hybrid DFT (HSE06) run on wurtzite AlN, Ge–vacancy defect pair (GeAl–VAl), charge -1, spin 1/2, about Cs symmetry, nucleus: N with 3 Al at 1.87 Å, with the most spin finished: a_iso(¹⁴N) = 28.2 MHz, axial part b of the ¹⁴N hyperfine interaction (A∥ = a_iso + 2b) = 36.4 MHz, ¹⁴N quadrupole coupling constant e²qQ/h = 5.24 MHz, quadrupole asymmetry parameter = 0.00, spin density integrated over the atom's Voronoi cell = 0.791 electrons, local s-channel spin population (PAW-sphere projection) = 0.020 electrons